compound, symmetry, system, method, remark, result
TiRu4Ge3, I4/mmm, -, vdW-DF3-opt2, -, density of states within about 0.4 eV of the Fermi energy 0.196 states/eV per atom
Pd2PtCo3, "P3m1, trigonal", "Zn on the Pd site (Zn_{Pd}) (site 1 of 2), Zn doping level: 25%", r2SCAN+rVV10, -, density of states within about 0.4 eV of the Fermi energy 0.858 states/eV per atom; degree of spin polarisation around EF -61.95 %; total spin moment ms of the cell 12.78 Bohr magnetons; maximum local spin moment 2.143 Bohr magnetons
Mo5W4Zr, "P4/mmm, tetragonal", -, DFT-r2SCAN, -, formation energy per atom -0.02 eV/atom
Hf2Cr2C3(001) slab, "C2/m, monoclinic", thickness t = 9.7 Å, DFT-PBEsol, -, work function Φ 4.19 eV
NbLiO2, "P63/mmc, hexagonal", "Se on the O site (Se_{O}), Se doping level: 6.25%", DD-r2SCANH+SOC, -, calculated largest energy gap near the Fermi level 2.156 eV; calculated highest occupied to lowest unoccupied eigenvalue gap 2.156 eV
FeCoPt2, I4/mmm, "(100) surface, 9.4 Å film", DFT (LDA), -, density of states within about 0.2 eV of the Fermi energy 1.095 states/eV per atom; degree of spin polarisation around EF -56.87 %; maximum local spin moment 3.032 Bohr magnetons
AgNO3(001) slab, "P21212, orthorhombic", thickness t = 15.3 Å, DFT-r2SCAN, -, EA 4.23 eV
SnNi5Se2, "I4/mmm, tetragonal", "two-dimensional crystal, 2 layers thick", r2SCAN+rVV10, -, mean nearest-neighbour distance 2.382 Å; z_max − z_min of the atomic positions 15.62 Å
Al2Ru, "Fddd, orthorhombic", "Ti on the Ru site (Ti_{Ru}), 1 in every 8 substituted", DFT-r2SCAN, -, a 4.749 Å; cell parameter along the b axis 8.047 Å; lattice parameter c 8.841 Å; mean distance between the dopant and its 10 nearest neighbours 2.710 Å; relative variation of the volume per atom 2.424 %
Al3ZnLa3Si2(10-10) slab, "P-62m, hexagonal", thickness t = 18.7 Å, DFT-PBEsol, -, surface formation energy 1.14 J/m2
Au4LaBa(100) slab, "I-4m2, tetragonal", thickness t = 6.3 Å, DFT-PBEsol, -, work function Φ 3.34 eV
W2Se3Te, -, "S on the Se site (S_{Se}) (site 1 of 3) in a sheet, S doping level: 16.7%", DFT-r2SCAN, doubtful, valence band maximum below the vacuum level 5.42 eV
Na2H4NiSe2O10, "P-1, triclinic", -, DD-RSH-CAM, -, calculated largest energy gap near the Fermi level 8.136 eV; calculated highest occupied to lowest unoccupied eigenvalue gap 8.136 eV; maximum local spin moment 1.871 Bohr magnetons
Mg3Au2Zn2, Cmmm, "(100) surface, 10.1 Å film", optPBE-vdW, doubtful, density of states within about 0.2 eV of the Fermi energy 0.352 states/eV per atom
IrNaRbF6, "P312, trigonal", "neutral interstitial Na (Na_{i}), 27 atoms/cell", DFT-r2SCAN, -, total spin moment ms of the cell 2 Bohr magnetons; maximum local spin moment 0.404 Bohr magnetons
Ni8PtCoFe2, "P2/m, monoclinic", -, PBEsol+DMFT, -, max. long-lived d moment (PM state) 2.466 Bohr magnetons; highest instantaneous on-site magnetic moment of the d electrons 2.715 Bohr magnetons
Ti2CuH2, I4/mmm, "(100) surface, 7.8 Å film", optB88-vdW, -, work function Φ 4.01 eV
UTcC2, Pnma, "(001) surface, 16.4 Å film", rVV10+SOC, -, density of states within about 0.2 eV of the Fermi energy 1.387 states/eV per atom
SrZn2Al6, P4/mmm, "neutral Sr-on-Al antisite (site 1 of 3), 36-atom cell", r2SCAN+SOC, -, density of states within about 0.4 eV of the Fermi energy 0.385 states/eV per atom
SnRuLa, -, "(001)-oriented slab, film thickness ~10 Å, plane indexed on the ordered lattice, Y replacing the outermost La atoms", DFT-PBEsol, -, density of states within about 0.2 eV of the Fermi energy 0.721 states/eV per atom
LiRbCl2, "P4/nmm, tetragonal", -, DFT-r2SCAN, -, formation energy per atom -2.15 eV/atom
P, -, two-dimensional crystal, DFT-HSE06, -, EA 3.87 eV
Pd2CaP2, "P2/m, monoclinic", "neutral B at an interstitial site (B_{i}), 30 atoms/cell", DFT-r2SCAN, -, largest displacement of a host atom 1.050 Å
GaRh2V(110) slab, "P4/mmm, tetragonal", thickness t = 7.9 Å, DFT-HSE06, -, work function Φ 4.72 eV